We ran PBEsol on hexagonal TiSiC2 (P63mc) and found that its calculated band gap is 1.13 eV.
When antifluorite Mg2Ge (Fm-3m) is calculated with LDA (VWN) (remark: doubtful: the gap is so narrow that the bands may be crossed or inverted), the calculated band gap is 0.14 eV. In experiments on it, the band gap is 0.54 eV (antifluorite, 298 K, indirect).
When orthorhombic Mn2CoPtNi4 (Pmm2) is calculated with LDA, the density of states within about 0.2 eV of the Fermi level is 1.269 states/eV per atom, the spin polarisation near the Fermi level is 28.47 % and the largest spin moment on one atom is 3.025 μB.
We ran LDA on trigonal Ti2Si3C5 (P3m1) (+2.4% strain along [1-100], no Poisson relaxation) and found that its mean electron effective mass is 0.86 electron masses.
We ran PBE on trigonal Hf2SSe2Te (P3m1) (P3m1 ordering, 40% unlike pairs) (remark: doubtful: it includes the strain energy of another functional's geometry) and found that its energy relative to the P3m1 order with 20% unlike pairs is 0.568 meV/atom.
When MgCd3S2Se2 (Cm) (-3% biaxial strain in the (001) plane) is calculated with HSE06@PBE, the calculated smallest direct gap is 1.875 eV.
We ran PBEsol on tetragonal Au2In2SnSb (P-4m2) and found that its density of states within about 0.2 eV of the Fermi level is 0.397 states/eV per atom.
We ran SCAN on hexagonal Ni7Si4 (P-6m2) (+3% biaxial strain parallel to (0001), zero out-of-plane strain) and found that its calculated band gap is 0.00 eV.
When argutite (germania) is calculated with PBE+SOC, the hole mass (harmonic mean over directions) is 1.217 m_e.
When tetragonal Ca2MgPbGe2 (I-4) is calculated with MACE-MPA-0 (machine-learned potential), the bulk modulus is 37 GPa.
When face-centered cubic erbium is calculated with r2SCAN+D4, the density of states within about 0.2 eV of the Fermi level is 7.593 states/eV per atom, the spin polarisation near the Fermi level is -81.29 % and the largest spin moment on one atom is 2.681 μB. In experiments on Er (hcp, P63/mmc), the ordered moment is 9 μB (for Er, neutron diffraction).
When K2NiF4-type dicalcium silicate ((110) in-plane biaxial strain of +2%) is calculated with r2SCAN, the calculated smallest direct gap is 5.572 eV.
We ran PBE on fluorite-type cobalt disilicide and found that its density of states within about 0.2 eV of the Fermi level is 0.354 states/eV per atom, its mean Fermi velocity is 7.290 10⁵ m/s, its shear modulus (Hill average) is 64.46 GPa, its Young's modulus (Hill average) is 172.7 GPa, its elastic constant C11 is 236.0 GPa and its elastic constant C12 is 150.4 GPa. Experiment gives it a Young's modulus of 160 GPa, a C11 of 225 GPa (single crystal, 298 K, ultrasonic) and a C12 of 138 GPa (single crystal, 298 K, ultrasonic).
When 2H-tungsten diselenide ((0001) in-plane biaxial strain of -3%) is calculated with MACE-MPA-0+D3(BJ) (machine-learned potential), the energy relative to the unstrained cell is 27.22 meV/atom and the mean in-plane stress, positive in tension is -7.418 GPa.
When orthorhombic nickel monosilicide (Pmmn) (+3.6% biaxial strain parallel to (001), zero out-of-plane strain) is calculated with PW91, the density of states within about 0.2 eV of the Fermi level is 0.315 states/eV per atom, the mean Fermi velocity is 5.503 10⁵ m/s, the energy relative to the unstrained cell is 32.98 meV/atom and the mean in-plane stress, positive in tension is 11.64 GPa.
We ran PBE on BaPbTi2O6 (P4/mmm) and found that its calculated smallest direct gap is 1.979 eV.
When hexagonal zirconium nitride (P63/mmc) is calculated with PBE, the formation energy is -1.70 eV per atom. In experiments on ZrN (cubic, Fm-3m), the formation enthalpy is -368.2 kJ/mol, or -1.908 eV/atom (298 K).
We ran HSE06@PBE on orthorhombic SnGeSe2 (Pmc21) ((001) in-plane biaxial strain of +1%) and found that its calculated band gap is 1.18 eV.
We ran r2SCAN+rVV10 on monoclinic SnGe3S4 (C2/m) (remark: doubtful: it includes the strain energy of another functional's geometry) and found that its formation energy is -0.28 eV per atom.
When rhombohedral SnSi3 (R3m) (uniaxially strained by -3% along [0001]) is calculated with PBEsol0, the calculated smallest direct gap is 1.441 eV.
When cubic zirconium monosilicide (Fm-3m) is calculated with WC, the calculated band gap is 0.00 eV. When ZrSi (phase not stated) is measured, the band gap is 0 eV (metallic, no gap).
We ran PBEsol on a sheet of Ga2BiSb3Te9 and found that its formation energy is -0.11 eV per atom.
When Ta3SnS6 (P63/mcm) (-2% biaxial strain in the (11-20) plane) is calculated with PBEsol, the strain normal to the (11-20) plane is 0.832 %.
We ran PBE on trigonal Ga5BAs6 (P3m1) ((10-10) in-plane biaxial strain of +3%) (remark: doubtful: the gap is so narrow that the bands may be crossed or inverted) and found that its calculated band gap is 0.02 eV.